Formula  System  Method  Remark  Result
otherwise H-covered Si(001)-2×1  band of the bend of SiH bonded to Ge and two Si (2 modes per cell) at the reacting site after the step SiH4(g) → SiH3* + H* (at the two atoms of one dimer (bare Si and bare Ge)), 2.4 nm² cell  rev-vdW-DF2  the product may have lower forms  intensity-weighted mean harmonic frequency 594 1/cm
α-cristobalite SiO2(101) with 4.9 single silanols per nm²  band of the O-H stretch of hydrogen-bonded OH bonded to Si (one mode per cell) at the reacting site after the step O-MoCl4* + H2O → O-MoCl3(OH)* + HCl (earlier: MoCl5 binds at O-H and loses Cl as HCl), 1.6 nm² cell  rev-vdW-DF2  such values missed their lab check in r2SCAN+rVV10; the product may have lower forms  harmonic frequency 3491 1/cm